Simulation summary

Calculations on Nb8Al (I4/mmm) (on the lattice of Nb8In) with PET-OMAD-S (machine-learned potential) yield a bulk modulus B of 130 GPa.